crystal, symmetry, case, method, remark, result
Ca3 Nb2 O8, R-3m, -, PBEsol, -, "min. optical phonon freq. at Γ (imag. as negative) -89.62 1/cm; average electronic part of the relative permittivity 3.813; n_avg (long-wavelength limit, mean over directions) 1.953; Δn (ne − no) 0.034"
ordered In0.25Ga0.75P0.5As0.5, R3m, strained +2.25% in shear between [0001] and [1-100], MACE-MPA-0 (machine-learned potential), without LO-TO splitting, top zone-centre optical mode 342 1/cm